Compound	Space group	System	measured	Theory	Remark	Result
Zr2SnO5	P21/c	-	-	r²SCAN with independent particles and HSE06's gap, where absorption reaches 1 per μm	by direct transitions alone, 0.26 eV above the indirect gap	threshold energy hν for an absorption coefficient of 1 per micron 3.36 eV
cotunnite-type ThO2	-	-	ThO2 (Fm-3m): electronic permittivity 4.3 (square of refractive index above lattice frequencies), refractive index 2.2 (visible spectrum)	an independent-particle absorption spectrum (r²SCAN, shifted to HSE06's gap)	-	threshold energy hν for an absorption coefficient of 1 per micron 5.49 eV; electronic contribution to the relative permittivity at the independent-particle level 4.60; IPA birefringence Δn(0) in the static limit 0.022; zero-frequency IPA refractive index n(0) 2.14; birefringence at 589 nm (if below the direct band gap) 0.025; n at 589 nm (for ħω < direct Eg) 2.18
hexagonal NaNbTe2	P63/mmc	gap: HSE06, wavelength: 1064, thickness: 500	-	r²SCAN+rVV10 with independent particles and HSE06's gap, where absorption reaches 1 per μm	by direct transitions alone, 0.31 eV above the indirect gap	threshold energy hν for an absorption coefficient of 1 per micron 1.17 eV
orthorhombic BaCdOTe	Cmc21	gap: own, wavelength: 589, thickness: 500	-	r²SCAN with independent particles and r²SCAN's gap, where absorption reaches 1 per μm	-	threshold energy hν for an absorption coefficient of 1 per micron 2.15 eV
orthorhombic RaGe2Br6	Cmmm	-	-	r²SCAN+rVV10 with independent particles and r²SCAN+rVV10's gap, where absorption reaches 1 per μm	-	threshold energy hν for an absorption coefficient of 1 per micron 0.72 eV
β-ZrNCl	-	-	-	r²SCAN+rVV10 with independent particles and HSE06's gap, where absorption reaches 1 per μm	by direct transitions alone, 1.09 eV above the indirect gap	threshold energy hν for an absorption coefficient of 1 per micron 3.82 eV
trigonal Ba2CdI3Br3	P31m	gap: HSE06, wavelength: 589, thickness: 500	-	r²SCAN+rVV10 with independent particles and HSE06's gap, where absorption reaches 1 per μm	by direct transitions alone, 0.14 eV above the indirect gap	threshold energy hν for an absorption coefficient of 1 per micron 3.13 eV
rhombohedral Cs2Re2S5	R-3c	-	-	r²SCAN+rVV10 with independent particles and HSE06's gap, where absorption reaches 1 per μm	-	threshold energy hν for an absorption coefficient of 1 per micron 1.90 eV
monoclinic InSn2Cl5	P21/c	gap: HSE06, wavelength: 589, thickness: 500	-	r²SCAN+rVV10 with independent particles and HSE06's gap, where absorption reaches 1 per μm	-	threshold energy hν for an absorption coefficient of 1 per micron 3.47 eV
tetragonal RbBr2F	P4/mmm	-	-	r²SCAN with independent particles and HSE06's gap, where absorption reaches 1 per μm	by direct transitions alone, 1.17 eV above the indirect gap	threshold energy hν for an absorption coefficient of 1 per micron 3.98 eV
orthorhombic Na2AuAs	Cmcm	-	-	r²SCAN+rVV10 with independent particles and r²SCAN+rVV10's gap, where absorption reaches 1 per μm	by direct transitions alone, 0.32 eV above the indirect gap	threshold energy hν for an absorption coefficient of 1 per micron 0.78 eV
rhombohedral Sr2AgPBr2	R-3m	-	-	r²SCAN+rVV10 with independent particles and HSE06's gap, where absorption reaches 1 per μm	by direct transitions alone, 0.05 eV above the indirect gap	threshold energy hν for an absorption coefficient of 1 per micron 1.41 eV
rhombohedral CsTl(NO3)2	R3m	gap: HSE06, wavelength: 589, thickness: 500	-	r²SCAN with independent particles and HSE06's gap, where absorption reaches 1 per μm	by direct transitions alone, 0.55 eV above the indirect gap	threshold energy hν for an absorption coefficient of 1 per micron 5.45 eV
1T-ZrS2	-	-	-	r²SCAN with independent particles and r²SCAN's gap, where absorption reaches 1 per μm	by direct transitions alone, 0.63 eV above the indirect gap	threshold energy hν for an absorption coefficient of 1 per micron 2.00 eV
rhombohedral K3Cu3As2	R-3m	-	-	r²SCAN+rVV10 with independent particles and HSE06's gap, where absorption reaches 1 per μm	-	threshold energy hν for an absorption coefficient of 1 per micron 2.07 eV
hexagonal Ca2CuZn2P3	P63/mmc	-	-	r²SCAN+rVV10 with independent particles and HSE06's gap, where absorption reaches 1 per μm	by direct transitions alone, 1.45 eV above the indirect gap	threshold energy hν for an absorption coefficient of 1 per micron 2.33 eV
tetragonal Mg4ScO4N	I4/m	-	-	r²SCAN with independent particles and HSE06's gap, where absorption reaches 1 per μm	-	threshold energy hν for an absorption coefficient of 1 per micron 4.69 eV
monoclinic Ga4Se3S	Pm	-	-	r²SCAN with independent particles and vdW-DF-cx's gap, where absorption reaches 1 per μm	-	threshold energy hν for an absorption coefficient of 1 per micron 1.65 eV
monoclinic Sr2Sb2O2S3	C2/m	-	-	r²SCAN+rVV10 with independent particles and HSE06's gap, where absorption reaches 1 per μm	by direct transitions alone, 0.15 eV above the indirect gap	threshold energy hν for an absorption coefficient of 1 per micron 1.77 eV
orthorhombic W2O3Cl6	Cmm2	-	-	an independent-particle absorption spectrum (r²SCAN+D4, shifted to HSE06's gap)	by direct transitions alone, 0.08 eV above the indirect gap	threshold energy hν for an absorption coefficient of 1 per micron 2.95 eV
LiAlC	P63mc	-	-	r²SCAN with independent particles and HSE06's gap, where absorption reaches 1 per μm	by direct transitions alone, 1.46 eV above the indirect gap	threshold energy hν for an absorption coefficient of 1 per micron 3.92 eV
K2CuGaP2	Pnma	-	-	r²SCAN+rVV10 with independent particles and HSE06's gap, where absorption reaches 1 per μm	0.61 eV above the gap	threshold energy hν for an absorption coefficient of 1 per micron 1.36 eV
orthorhombic RbAuSe	Pmma	-	-	r²SCAN+rVV10 with independent particles and r²SCAN+rVV10's gap, where absorption reaches 1 per μm	by direct transitions alone, 0.28 eV above the indirect gap	threshold energy hν for an absorption coefficient of 1 per micron 1.70 eV
trigonal B3P4N3Se2	P3	-	-	r²SCAN with independent particles and HSE06's gap, where absorption reaches 1 per μm	-	threshold energy hν for an absorption coefficient of 1 per micron 3.39 eV